Within HSE06, an As dangling bond (backed by two Ga and one In) with added OH near the interface of Al2O3 on In0.5Ga0.5As(110) (In0.5Ga0.5As side of interface 2, the lower (110) face of In0.5Ga0.5As against Al2O3, 1.0 Å in) (remark: one site in one model; the site was built around H, so may be tight; a lower structure may be missing; the passivant also bonds to other atoms; not checked against measurements) is found to have an energy of the passivation reaction with O2 and H2 molecules as atom reservoirs, Fermi level at the mid-gap of In0.5Ga0.5As, exothermic < 0 of -1.71 eV and a passivation ΔE (exothermic negative) for reaction with H2O giving off 1/2 H2, Fermi level at gap center of In0.5Ga0.5As of 0.91 eV.